Computed values

r2SCAN meta-GGA run on Ti5Ga4 (P63/mcm) finished: calculated bandgap energy = 0.00 eV
r2SCAN+rVV10 run on orthorhombic germanium monosulfide finished: modulus of elasticity in shear = 26 GPa, Young's modulus E = 61 GPa